Computed values

## HfZrLiAg (space group P4mm, No. 99)
HISS results
remark: doubtful
average Fermi velocity: 5.002 10⁵ m/s

## ZrS (space group P4/nmm, No. 129), under biaxial strain of -0.8% in the (110) plane
rev-vdW-DF2 results
remark: doubtful
average Fermi velocity: 4.965 10⁵ m/s